Calculated properties

formula  system  functional  remark  result
the gas-phase reaction CuCl(PMe3) → CuCl + PMe3  -  ωB97M(2)//PBE0-D3(BJ)  this method missed its lab check  enthalpy of bond dissociation at 298 K 241.2 kJ mol⁻¹
gas-phase reaction WF5(hmds) → WF5 + hmds  hmds: bis(trimethylsilyl)amido  CCSD(T)//PBE0-D3(BJ)  not checked against measurements  enthalpy of bond dissociation at 298 K 367.5 kJ mol⁻¹
the gas-phase reaction CrO2Me2 → CrO2Me + Me  -  r2SCAN-D4//PBE0-D3(BJ)  -  enthalpy of bond dissociation at 298 K 239.0 kJ mol⁻¹
gas-phase reaction AlMe2(NiPr2) → AlMe2 + NiPr2  -  ωB97M(2)//PBE0-D3(BJ)  not checked against measurements  enthalpy of bond dissociation at 298 K 394.4 kJ mol⁻¹
gas-phase reaction ReF4 → ReF3 + F  -  r2SCAN-D4//PBE0-D3(BJ)  -  enthalpy of bond dissociation at 298 K 476.9 kJ mol⁻¹
the gas-phase reaction Se(hmds)2 → Se(hmds) + hmds  hmds: bis(trimethylsilyl)amido  r2SCAN-D4//PBE0-D3(BJ)  not checked against measurements  enthalpy of bond dissociation at 298 K 209.1 kJ mol⁻¹
gas-phase reaction GaH2(tBu) → GaH2 + tBu  -  PBE0-D3(BJ)  not checked against measurements  enthalpy of bond dissociation at 298 K 249.1 kJ mol⁻¹; reaction entropy change at 298 K, 1 bar 160 J/(mol K)
gas-phase reaction Sb(tBu)Cl2 → SbCl2 + tBu  -  ωB97M(2)//PBE0-D3(BJ)  -  enthalpy of bond dissociation at 298 K 231.8 kJ mol⁻¹